Calculated properties

| Crystal | Case | Method | Remark | Energy with respect to the bulk monoclinic (P21/c) phase and isolated H₂O at 0 K [meV per cation] |
|---|---|---|---|---|
| a free-standing (101) film of 8 cation layers cut from monoclinic (P21/c) Hf0.5Zr0.5O2 | Hf and Zr in alternate planes, with 3 H2O taken up on each face per 41 Å² cell | r2SCAN+rVV10 | not checked against measurements | 24.9 |
| isolated slab with 8 metal-atom layers built from bulk P42/nmc ZrO₂ in the (100) orientation | orientation given for a 3.6 × 3.6 × 5.2 Å bulk cell, each surface carrying 3 adsorbed H₂O per 37 Å² | PBEsol on r2SCAN+rVV10 geometries | not checked against measurements; it may have no barrier to the lower form; only metastable | 2.6 |